Compound & Space group & Case & Method & Remark & Result \\
\hline
tetragonal Ta$_8$Sn & I4/mmm & (100) surface plane, d$_{slab}$ = 4.9 Å & HSE & - & computed bandgap energy 0.00 eV \\
tetragonal Pt$_4$Ni$_5$ & I4/mmm & (100) surface plane, d$_{slab}$ = 11.7 Å & SevenNet-0 (machine-learned potential) & - & surface energy 1.99 J m⁻² \\
monoclinic Mg$_2$C$_3$ & C2/m & - & HSE & - & smallest interatomic separation 1.318 Å \\
monoclinic Ca$_2$AgAu$_3$Ge$_2$S$_4$Se$_4$ & P2 & - & PET-MAD-S 1.6 (machine-learned potential) & doubtful: the cell and its end members may not have kept one structure & ΔH$_{mix}$ relative to CaAu$_2$GeS$_2$Se$_2$ (C2) and CaAg$_2$GeS$_2$Se$_2$ (C2) 6.837 meV per atom \\
tetragonal Ca$_2$Ni$_4$AlSi$_3$ & P$\bar{4}$m2 & neutral silicon-on-nickel antisite (SiNi) (site 1 of 3), cell size N$_{atoms}$ = 30 & GGA-PBEsol & - & density of states within about 0.4 eV of the Fermi energy 0.542 states/eV per atom \\
cubic Ta$_3$NbFe$_{12}$ & Im$\bar{3}$m & - & GGA-PBEsol & - & D$_{calc}$ 11.38 g/cm^3; mean nearest-neighbor separation 2.562 Å; cell parameter a 7.251 Å; avg. distance from Nb to its 12 NNs 2.562 Å; avg. distance from Ta to its 12 NNs 2.564 Å \\
Cs2PoCl2Br4 & I4/mmm & - & HISS+SOC & - & computed E$_g$^dir 3.112 eV; harmonic mean of the directional hole effective masses 1.669 m0 \\
Ba2Pt5Ga4 & Fmmm & neutral Pt vacancy (site 2 of 3), 33-atom cell & GGA-PBEsol & - & density of states within about 0.4 eV of the Fermi energy 0.409 states/eV per atom \\